DFT results

Hf in place of one Al atom 5.4 Å below the Al-terminated Al3Ti(110) surface; BEEF-vdW on rescaled rev-vdW-DF2 geometries (remark: the same calculation in rev-vdW-DF2 missed its lab check on pure metals); energy to replace one aluminum atom with hafnium using the elemental solids as reservoirs 1.18 eV
single Ga-for-Ta substitution 1.3 Å under the terminating Al plane of Al₃Ta(110), Ga displaced from the lattice site after relaxation; rev-vdW-DF2 (remark: this method missed its lab check on pure metals); substitution energy E_sub with GaH₃ gas minus 3/2 H₂ as the Ga reservoir and solid Ta as the Ta reservoir -0.11 eV; segregation energy E_seg with respect to the same type of site at a depth of 4.0 Å (negative if this site is favoured) -0.54 eV
Sn in place of one Pd atom in the top plane of the Pd(100) surface; BEEF-vdW on rescaled rev-vdW-DF2 geometries (remark: the same calculation in rev-vdW-DF2 missed its lab check on pure metals); E_sub (Sn replacing Pd, solid α-Sn and solid Pd references) -2.36 eV; segregation energy E_seg with respect to the same type of site at a depth of 3.9 Å (negative if this site is favoured) -0.11 eV
Al in place of one Rh atom 2.3 Å below the Al/Rh-terminated RhAl(110) surface; RPBE on rescaled rev-vdW-DF2 geometries (remark: the same calculation in rev-vdW-DF2 missed its lab check on pure metals); energy to replace one rhodium atom with aluminum using the elemental solids as reservoirs 1.86 eV
Ni/Si-terminated NiSi(111) with one Si atom 0.3 Å below the surface replaced by Br, indexed with b < a < c, Br off-site after relaxation; BEEF-vdW on rescaled rev-vdW-DF2 geometries (remark: the same calculation in rev-vdW-DF2 missed its lab check on pure metals); substitution energy ΔE_sub (Br source: HBr gas minus 0.5 H₂, Si sink: solid Si) -0.32 eV; segregation energy E_seg with respect to the same type of site at a depth of 4.9 Å (negative if this site is favoured) -3.59 eV
Ga in place of one Cu atom in the top plane of the Cu(100) surface; r²SCAN+rVV10 on rescaled rev-vdW-DF2 geometries (remark: the same calculation in rev-vdW-DF2 missed its lab check on pure metals); substitution energy E_sub with GaH₃ gas minus 3/2 H₂ as the Ga reservoir and solid Cu as the Cu reservoir -2.37 eV; segregation energy E_seg with respect to the same type of site at a depth of 5.4 Å (negative if this site is favoured) -0.39 eV
(10-10) face of ruthenium with one bromine atom incorporated substitutionally in its first atomic layer, Br displaced from the lattice site after relaxation; RPBE on rescaled rev-vdW-DF2 geometries (remark: the same calculation in rev-vdW-DF2 missed its lab check on pure metals; metastable, as the impurity lies lower away from the site); substitution energy ΔE_sub (Br source: HBr gas minus 0.5 H₂, Ru sink: solid Ru) -0.38 eV; segregation energy E_seg with respect to the same type of site at a depth of 4.6 Å (negative if this site is favoured) -5.22 eV
nickel substituted for one aluminum atom 5.5 Å beneath the aluminum-terminated (110) surface of gamma TiAl, orientation given in four-atom-cell notation; BEEF-vdW on rescaled rev-vdW-DF2 geometries (remark: the same calculation in rev-vdW-DF2 missed its lab check on pure metals); E_sub (Ni replacing Al, vs. solid Al and FM solid Ni) 0.36 eV